{"formula": "InGaZnO4", "sg": "P2/m, #10", "case": "selenium-for-oxygen substitution, Ga/Zn order: rows, defect charge: +4, site: O, coordination: 1 × Ga at 1.94 Å, 3 × In at 2.21–2.23 Å", "xc": "r2SCAN", "Bader charge of one In atom 3.6 Å from the defect center [e]": 1.94, "Bader charge of one O atom 4.2 Å from the defect center [e]": -1.29, "Bader charge of one O atom 4.7 Å from the defect center [e]": -1.29}
{"formula": "bare bixbyite In2O3(111)", "case": "surface In atom (bonded to 5 O, and to Cl of the adsorbate; 1.0 Å below the adsorbate-free surface's top heavy atom; one of 2 alike) beside reacted SiMe3Cl (split into C3H9Si (on O) and Cl (on In)), coverage 0.56 per nm²", "xc": "r2SCAN on r2SCAN+rVV10 geometries", "remark": "other products may be lower", "ground-state partial charge on In from Bader analysis [e]": 1.91, "QTAIM charge of In in the presence of the core hole, including the hole's charge [e]": 2.32}